{"formula": "free-standing (011) slab of antipolar orthorhombic (Pbca) HfO2 with 12 cation layers", "case": "clean slab, indexed to a 10.0 × 5.2 × 5.0 Å bulk cell", "xc": "r2SCAN on r2SCAN+rVV10 geometries", "remark": "not checked against measurements", "surface formation energy (mean of both faces) [J m⁻²]": 1.92, "E_rel (reference: bulk monoclinic P21/c) [meV per cation]": 405.3, "E(parent bulk) − E(monoclinic P21/c bulk) [meV per cation]": 44.1, "absolute vacuum-level difference between the two surfaces [eV]": 0.00}
{"formula": "free-standing (112) slab of tetragonal (P42/nmc) ZrO2 with 8 cation layers", "case": "top and bottom surfaces each with 4 H2O added per 37 Å², Miller indices of the 3.6 × 3.6 × 5.2 Å cell", "xc": "r2SCAN+rVV10", "remark": "this method missed its lab check; it may have no barrier to the lower form; only metastable", "surface formation energy (mean of both faces, relative to the crystal and free H2O at 0 K) [J m⁻²]": -0.62, "average adsorption energy E_ads per H2O molecule, referenced to the clean slab (negative if favourable) [eV]": -1.480}
{"formula": "tetragonal NbAl3 (niobium trialuminide)", "sg": "I4/mmm, #139", "case": "(001) face, outer planes as cut: AlNb/Al2/AlNb/Al2 at depths of 0.0/2.2/4.3/6.5 Å, axes: 3.8 × 3.8 × 8.6 Å", "xc": "r2SCAN+rVV10//rev-vdW-DF2", "remark": "not checked against measurements", "surface formation energy (at mid-range chemical potentials) [J m⁻²]": 2.74}
{"formula": "free-standing β-Ga2O3 (001) slab (C2/m phase) with 3 cation layers", "case": "clean slab, indexed to a 12.2 × 3.0 × 5.8 Å bulk cell", "xc": "HSE06 on r2SCAN+rVV10 geometries", "remark": "not checked against measurements; it may have no barrier to the lower form; only metastable", "surface formation energy (mean of both faces) [J m⁻²]": 1.52, "energy relative to the bulk β (C2/m) phase [meV per cation]": 591.2, "absolute vacuum-level difference between the two surfaces [eV]": 0.12}
{"formula": "cubic Ag (metallic silver)", "sg": "Fm-3m, #225", "case": "(111) face, reconstruction not included", "lab value": "Ag (Fm-3m): mean surface energy = 1.1 J/m² (at the melting point)", "xc": "PBEsol", "remark": "not checked against measurements", "surface formation energy [J m⁻²]": 1.01}
{"formula": "cubic RuAl (ruthenium monoaluminide)", "sg": "Pm-3m, #221", "case": "(2 -1 1) facet, unreconstructed, vicinal to Al-ended (100), third lowest-energy edge termination in PBEsol at midway chemical potentials, whose least coordinated atom is Ru with 8 neighbours, with 1 fewer Al atom per period than the crystal and its terraces would have", "xc": "r2SCAN+rVV10 on rescaled PBEsol geometries", "remark": "not checked against measurements; run without spin, though a magnetic state lies lower", "surface formation energy (chemical potentials midway between the pure elements' limits) [J m⁻²]": 3.04}
{"formula": "cubic W (wolfram)", "sg": "Im-3m, #229", "case": "(7 7 -2) facet, stepped surface with (110) terraces, unreconstructed", "xc": "LDA on rescaled PBEsol geometries", "remark": "not checked against measurements", "surface formation energy [J m⁻²]": 3.90}
{"formula": "free-standing (100) film of 8 cation layers cut from body-centred tetragonal (P42/mnm) ZnO", "case": "clean slab, indexed to a 5.5 × 5.5 × 3.3 Å bulk cell", "xc": "r2SCAN on r2SCAN+rVV10 geometries", "remark": "not checked against measurements", "surface formation energy (mean of both faces) [J m⁻²]": 0.77, "total energy minus that of bulk wurtzite (B4, P63mc) [meV per cation]": 172.3, "energy of the crystal that it was cut from relative to the bulk wurtzite (P63mc) phase [meV per cation]": 65.5, "absolute vacuum-level difference between the two surfaces [eV]": 0.01}